DFT results

* CaMg2NP [P4/mmm]: r2SCAN ΔHf -1.0 eV per atom
* hexagonal ZrCuIn [P6_3mc]: r²SCAN+SOC ΔHf -0.3 eV per atom
* SrTa2Pt2 [I4/mmm]: LDA ΔHf -0.3 eV per atom
* MgSc2CSn [P4/mmm]: SCAN (remark: doubtful: it includes the strain energy of another functional's geometry) ΔHf -0.7 eV per atom
* tetragonal TiZrTa2Si2 [I4mm]: MACE-MPA-0 (machine-learned potential) ΔHf -0.6 eV per atom
* Sr3Sc2Cu2O5Se2 [I4/mmm]: r²SCAN+D3(BJ) ΔHf -2.7 eV per atom
* tetragonal Pt4Pd6LiZn [I4/mmm]: AM05 (remark: doubtful: it includes the strain energy of another functional's geometry) ΔHf -0.2 eV per atom
* In5BAs2Sb4 [P3m1]: PBEsol ΔHf 0.2 eV per atom